clean Cu(111) surface, tetrakis(dimethylamido)hafnium adsorbed on a full inhibitor layer of isopropanol (bound by iPrOH → C3H7O* + ½ H2; 3.4 per nm²), 1.48 nm² periodic slab model by r2SCAN+rVV10 → shortest distance from the molecule's H to the surface's Cu 2.36 Å, height of the precursor's Hf above the undisturbed layer's top heavy atom 2.7 Å, net Bader charge of the adsorbed molecule -0.01 e